Computed values

Calculations on the aqueous [YF(OH)(H<sub>2</sub>O)<sub>6</sub>]⁺ ion (dodecahedral, S = 0) with B3LYP-D4/C-PCM with 12 explicit outer waters yield a ⟨d(Y–F)⟩ of 2.226 angstrom, an average Y–OH bond length of 2.274 angstrom, a d<sub>avg</sub>(Y–OH₂) of 2.455 angstrom, a hydrogen-bond number N<sub>HB</sub> (donor: solute, acceptor: outer waters) of 11 and a n<sub>HB</sub> accepted from outer-shell waters of 6.